DFT results

Hg4CdTeSe4 (R3m) / r²SCAN+rVV10 / net magnetic moment μ: 0.00 μB per atom